DFT results

rhombohedral BaCo2P2O8 (#148)
functional: DFT (r2SCAN)
calculated gap between the highest occupied and lowest unoccupied levels: 0.000 eV

cobalt(II) selenide (CoSe), Te_Se center in a sheet, substitution level 1/18
functional: hybrid DFT (HSE06)
calculated gap between the highest occupied and lowest unoccupied levels: 0.000 eV

orthorhombic ordered GaP0.75Sb0.25 (#38)
functional: BEEF-vdW
calculated gap between the highest occupied and lowest unoccupied levels: 0.115 eV

hafnon (hafnium silicate), silicon-site vanadium, substitution level 1/8
functional: DD-RSH-CAM
calculated gap between the highest occupied and lowest unoccupied levels: 5.769 eV
total magnetic moment per cell: 1 Bohr magnetons
largest atomic spin magnetic moment: 0.807 Bohr magnetons

alpha-CaB2H8 (#70), V_H^0 center (site 1 of 2), cell size N_atoms = 44
functional: evGW@r2SCAN
calculated gap between the highest occupied and lowest unoccupied levels: 5.149 eV

monoclinic TiMo2S3Se3 (#8), P_S center (next to 1 Mo and 2 Ti), substitution level 1/9
functional: r2SCAN+D3(BJ)-ATM
remark: doubtful: a missing or small moment may come from starting with too little spin, or none
calculated gap between the highest occupied and lowest unoccupied levels: 0.000 eV

rhombohedral GaAl6Sb7 (#160), V_Sb^0 center (site 2 of 7), cell size N_atoms = 42
functional: hybrid DFT (HSE06)
calculated gap between the highest occupied and lowest unoccupied levels: 0.000 eV

alpha-lead(II) oxide, Ag_Pb center, 12.5% Ag doping
functional: HSE06+D3(BJ)
calculated gap between the highest occupied and lowest unoccupied levels: 1.487 eV
total magnetic moment per cell: 1 Bohr magnetons
largest atomic spin magnetic moment: 0.429 Bohr magnetons

rhombohedral MgCd3S2Se2 (#160), Bi_Mg center, substitution level 1/4
functional: DD-r2SCANH
calculated gap between the highest occupied and lowest unoccupied levels: 1.088 eV
total magnetic moment per cell: 1 Bohr magnetons
largest atomic spin magnetic moment: 0.332 Bohr magnetons

monoclinic Ti3Ni4Ge2Si2 (#12), Pd_Ni center, substitution level 1/12
functional: DFT (r2SCAN)
calculated gap between the highest occupied and lowest unoccupied levels: 0.000 eV

orthorhombic ordered Ge0.6Si0.4 (#44), Al_Si center (site 2 of 4), substitution level 1/20
functional: GFN1-xTB (tight binding)
calculated gap between the highest occupied and lowest unoccupied levels: 0.000 eV

ZnGaBi (F-43m)
functional: optB88-vdW
calculated gap between the highest occupied and lowest unoccupied levels: 0.000 eV

SiO2 (C2/m), As substituting for O (site 8 of 8), 1 in 24
functional: DFT (r2SCAN)
calculated gap between the highest occupied and lowest unoccupied levels: 1.964 eV

cubic SrAu4Sn (#216), V_Sn^0 center, cell size N_atoms = 24
functional: AM05
calculated gap between the highest occupied and lowest unoccupied levels: 0.000 eV

trigonal Mg3Zn3Se4Te2 (#156), As_Te center (site 1 of 2), substitution level 1/6
functional: hybrid DFT (HSE06)
calculated gap between the highest occupied and lowest unoccupied levels: 0.000 eV

monoclinic CdHg3Zn2Te6 (#6)
functional: DFT (PBEsol)
calculated gap between the highest occupied and lowest unoccupied levels: 0.000 eV

tetragonal ordered BeSe0.5Te0.5 (#115), Sb_Se center, substitution level 1/16
functional: LC-ωPBE
calculated gap between the highest occupied and lowest unoccupied levels: 4.834 eV
total magnetic moment per cell: 1 Bohr magnetons
largest atomic spin magnetic moment: 0.233 Bohr magnetons

ordered SnS1.5Te0.5, isolated sheet
functional: DFT (PBEsol)
calculated gap between the highest occupied and lowest unoccupied levels: 0.000 eV

triclinic Ga19Pb2N9P12 (#1), two widely spaced dopants
functional: DFT (r2SCAN)
calculated gap between the highest occupied and lowest unoccupied levels: 0.000 eV

WZ gallium arsenide, Au_Ga center, substitution level 1/18
functional: PBEsol+D3(BJ)
calculated gap between the highest occupied and lowest unoccupied levels: 0.000 eV

tetragonal BaLa2FeS5 (#140), Al_Fe center, substitution level 1/4
functional: hybrid DFT (HSE06)
calculated gap between the highest occupied and lowest unoccupied levels: 0.069 eV
total magnetic moment per cell: 11 Bohr magnetons
largest atomic spin magnetic moment: 3.395 Bohr magnetons

Ga8P3As4Sb (Pm), Sn substituting for As (site 2 of 4), 1 in 8
functional: PBEsol+D3(BJ)
calculated gap between the highest occupied and lowest unoccupied levels: 0.000 eV

monoclinic ordered InP0.5As0.5 (#6), In_P^0 center (site 2 of 3), cell size N_atoms = 24
functional: DFT (PBEsol)
calculated gap between the highest occupied and lowest unoccupied levels: 0.000 eV

rutile germanium dioxide, Mo_Ge center, substitution level 1/16
functional: hybrid DFT (HSE06)
calculated gap between the highest occupied and lowest unoccupied levels: 1.783 eV
total magnetic moment per cell: 2 Bohr magnetons